Compound  Symmetry  System  Functional  Remark  Arsenic-75 quadrupolar coupling constant C_Q [MHz]
zinc-blende GaAs  F-43m  B on the Ga site neighboring a Ga vacancy, charge 0, spin 3/2, about Cs symmetry, nucleus: As with 3 Ga at 2.45 to 2.46 Å, 4.33 Å from the atom with the most spin  r2SCAN on HSE06 geometries  the ground state is unsure; rough, as it's sensitive to the k-mesh  104